Compound  Case  Method  Remark  σ_nn(ε = 13.5%) [GPa]  σ_nn(ε = 15%) [GPa]
Cl in place of Cu at a Σ5 symmetric tilt grain boundary in FCC Cu (boundary plane (310), tilt axis [001])  one Cl per 0.20 nm² of grain boundary, 0 K tensile test along the boundary normal without Poisson contraction, 40-site bicrystal, smallest width 3.6 Å, boundary separation 12 Å, strain referenced to the pristine bicrystal length, tensile positive  PBEsol  not fully relaxed  5.3  7.5